Calculated properties

With PBE, we obtain for substitutional Cd on the Fe site in rhombohedral BiFeO₃ (space group R3c) (1 in every 6 substituted) a lattice constant a of 5.665 Å, a lattice constant c of 14.27 Å, a mean distance from the doped site to its 6 nearest neighbours of 2.295 Å and a change in volume per atom of 3.538 %.